formula  symmetry  system  theory  remark  result
amorphous In2O3  -  O atom (bonded to 4 In; 3.10 Å from the defect) at an O vacancy (charge 0; the missing O was bonded to 4 In; nearest metals In at 1.6 Å, In at 1.8 Å, In at 2.4 Å, In at 2.5 Å and In at 3.7 Å)  HSE06 on r2SCAN geometries  such values missed their lab check; a learned potential made the glass  ¹⁷O C_Q -2.43 MHz
cubic Ag  Fm-3m, no. 225  freestanding 0.57-nm-diameter nanowire oriented along the [100] direction, 6 atoms per repeat  RPBE on rescaled r2SCAN geometries  this method missed its lab check on elements' work functions; may not be converged in k-points  electron work function 3.89 eV
Ti(OiPr)4 adsorbed on bare NiSi(010), in the setting Pnma, whose b is the shortest axis  -  coverage 0.44 per nm², intact  rev-vdW-DF2  partly dissociated, with a bond stretched by over 18%; the thin slab distorts; the surface is metastable, as it has a lower form  shortest bond length between an Ti atom of the adsorbate and an Si atom of the surface 2.64 Å
hydroxylated α-Al2O3(0001), with 15.3 bridging OH per nm²  -  surface Al atom (bonded to 5 O, and to F of the adsorbate; 1.3 Å below the adsorbate-free surface's top heavy atom) beside reacted PF5 (split into F4HOP (with OH from the slab, with no bond to the surface) and F (on Al)), coverage 0.73 per nm²  HSE06 ΔSCF on r2SCAN+rVV10 geometries  its lab check passed, but had no case like this; other products may be lower  aluminum 2p3/2 core-electron binding energy shift (ΔCEBE) from the same level in the substrate 0.54 eV